## monoclinic CuZrI6 (C2)
r2SCAN+rVV10 results
density: 4.95 g/cm³
energy above competing phases: 34 meV/atom
cohesive energy: 3.05 eV/atom

## hexagonal LuHfNi2P2 (P63/mmc)
DFT-r2SCAN results
density: 9.77 g/cm³
energy above competing phases: -19 meV/atom
cohesive energy: 5.71 eV/atom
states at Fermi level: 0.27 per eV per atom

## orthorhombic BrCl (Cmcm)
r2SCAN+D4 results
density: 3.27 g/cm³
energy above competing phases: -10 meV/atom

## tetragonal He2CoFeF6 (P4/mmm)
r2SCAN+U results
density: 3.48 g/cm³
energy above competing phases: 23 meV/atom

## orthorhombic GdAu2 (Fddd)
DFT-r2SCAN results
density: 13.91 g/cm³
energy above competing phases: 108 meV/atom
cohesive energy: 4.37 eV/atom
states at Fermi level: 0.54 per eV per atom

## rhombohedral LiCa3OsO6 (R-3c)
DFT-r2SCAN results
density: 5.17 g/cm³
energy above competing phases: -29 meV/atom
cohesive energy: 5.52 eV/atom

## YScAl2O6 (C2/c), no spin
DFT-PBE results
density: 3.93 g/cm³
cohesive energy: 6.68 eV/atom

## tetragonal OsOCl3 (P42/mnm)
r2SCAN+rVV10 results
density: 5.03 g/cm³
cohesive energy: 3.89 eV/atom